Sb2O3 (No. 11) / r2SCAN+D3(BJ) / smallest first-neighbour distance of antimony: 1.967 Å / distance from Sb to its farthest first-shell neighbor: 2.004 Å